Simulation summary

r²SCAN+D3(BJ) gives beta-tellurium(I) iodide a calculated largest gap near EF of 0.940 eV and a calculated HOMO-LUMO energy gap ΔEHL of 0.940 eV. Measurements on it find a band gap of 0.78 eV (β, single crystal, thermal gap from conductivity, electrical conductivity vs temperature). r²SCAN gives TiSi3C4 (Cm) (remark: doubtful) an electron band mass of 0.72 m_e. PBEsol predicts that ZnCo2Hf2 (Immm) has an elastic Debye temperature θD of 286.0 K. HSE12s gives Ti6CON (P42nm) a near-Fermi-level density of states (DOS, window half-width ≈ 0.4 eV) of 0.366 states/eV per atom. HSE12s predicts that Cd_Pd (site 3 of 5) in AuPd14Mn (P4/mmm) (1-in-28 replacement) (remark: doubtful) has a net spin magnetic moment per cell of 17.61 μB. r²SCAN predicts that the (010) surface of CrCu2Na2Te4 (C2/m) (thickness t = 4.0 Å) has an average nearest-neighbor distance of 2.620 Å, a slab thickness d between the centres of the outermost atoms of 4.288 Å and a shortest interatomic contact of 2.400 Å. PBEsol+D3 gives Cd2Hg2ZnSe2S3 (Cm) (remark: doubtful: the gap is so narrow that the bands may be inverted) a directional harmonic mean hole mass ⟨1/mh*⟩⁻¹ of 0.086 m_e. PBEsol gives CuNi5 (P4/mmm) a volume of 11 Å3/atom. BEEF-vdW predicts that Al2InTlRh8Sc4 (I4/mmm) has a ΔEf of -0.9 eV atom⁻¹. PET-OMAD-S (machine-learned potential) predicts that Sn_As in Nb3AsSe3 (P63/m) (1-in-4 replacement) has a ΔE_sub of 1.8 eV. HSE06+D3(BJ) predicts that In_Cd in CdPbI4 (C2/m) (1-in-6 replacement) (remark: doubtful: the cell isn't fully relaxed) has a ΔE_sub of 0.8 eV. optB88-vdW gives Al3ZnLi2Ni3Sc3 (Imm2) (remark: doubtful: it includes the strain energy of another functional's geometry) a ScNiZnAl–ScNiLiAl mixing energy (F-43m endmembers as reference) of -6.986 meV atom⁻¹. GAM predicts that Cu3PdPt2 (P4/mmm) has a near-Fermi-level density of states (DOS, window half-width ≈ 0.4 eV) of 0.924 states/eV per atom. HSE06 gives GaNi3Mn (C2/c) a near-Fermi-level density of states (DOS, window half-width ≈ 0.2 eV) of 0.295 states/eV per atom, a spin polarization near EF of -10.66 % and a maximum spin magnetic moment on a single atom of 3.880 μB. PBEsol predicts that the (100) surface of MnSr2O3Cl (P4/nmm) (thickness t = 3.9 Å) has a work function of 3.8 eV. rev-vdW-DF2 gives an atomically thin sheet of SnSSe (P63mc) (number of layers: 4) (remark: doubtful) an IP of 6.5 eV. PET-OMAD-S (machine-learned potential) gives Pt2ScSi (Cmcm) a volume of 16 Å3/atom. r²SCAN+D3(BJ) predicts that GeSiO4 (P21/c) has a calculated band-gap energy of 3.9 eV. CAM-B3LYP predicts that In7GaSe7S (Pm) has a calculated largest gap near EF of 3.535 eV and a calculated HOMO-LUMO energy gap ΔEHL of 3.535 eV. PBEsol predicts that Ba2CdAsBi (Cmc21) has a G_VRH of 19.22 GPa, an E_Hill of 48.79 GPa, a Poisson's ratio (Voigt–Reuss–Hill average) of 0.269, a speed of sound (longitudinal, polycrystalline) of 3.080 km/s, a shear sound speed (polycrystalline) of 1.731 km/s and an elastic Debye temperature θD of 175.8 K. r²SCAN+SOC predicts that the (100) surface of PdLaGeP (P4/nmm) (thickness t = 6.2 Å) has a near-Fermi-level density of states (DOS, window half-width ≈ 0.2 eV) of 0.536 states/eV per atom. r²SCAN+SOC gives SrCa2Au3 (P4/mmm) (remark: doubtful: it includes the strain energy of another functional's geometry) a ΔEf of -0.8 eV atom⁻¹. LDA predicts that a (100) film of Sc2Zn2Sn (about 10 Å thick (on the ordered crystal's own axes)) has a work function of 3.7 eV. r²SCAN+SOC predicts that Mg3ZnGa4 (Immm) has a near-Fermi-level density of states (DOS, window half-width ≈ 0.2 eV) of 0.323 states/eV per atom. PBEsol predicts that the (100) surface of InAg2Au (I4/mmm) (thickness t = 4.1 Å) (remark: doubtful) has a work function of 4.3 eV. PBEsol gives a film with its surfaces parallel to the (100) planes of Pd2PtCo3 (thickness t ≈ 11 Å (ordered-cell indices), Cu substitution at the outermost Pd sites) a near-Fermi-level density of states (DOS, window half-width ≈ 0.2 eV) of 1.072 states/eV per atom, a spin polarization near EF of -69.95 % and a maximum spin magnetic moment on a single atom of 1.910 μB. r²SCAN+SOC predicts that the (10-10) surface of Pt2Te (P63/mmc) (thickness t = 13.5 Å) has a work function of 4.9 eV. HSE06 gives the (001) surface of Ti5Se4 (I4/m) (thickness t = 5.1 Å) a near-Fermi-level density of states (DOS, window half-width ≈ 0.2 eV) of 0.454 states/eV per atom. HSE06 gives Ga3InSb4 (Pmm2) a calculated largest gap near EF of 0.491 eV and a calculated HOMO-LUMO energy gap ΔEHL of 0.491 eV. In the lab, Ga0.75In0.25Sb (alloy, F-43m) shows a band gap of 0.5 eV (polycrystal, 300 K, electrical and optical). r²SCAN predicts that Rh2ScSi2 (I4/mmm) has a ΔEf of -1.1 eV atom⁻¹. TM predicts that BiAgSr (F-43m) (remark: doubtful: it includes the strain energy of another functional's geometry) has a ΔEf of -0.5 eV atom⁻¹. PBEsol predicts that CrSi2-type niobium digermanide has a near-Fermi-level density of states (DOS, window half-width ≈ 0.2 eV) of 0.414 states/eV per atom, a G_VRH of 117.8 GPa, an E_Hill of 283.4 GPa, an elastic modulus C11 of 298.7 GPa, an elastic modulus C12 of 75.07 GPa and an elastic modulus C13 of 72.43 GPa.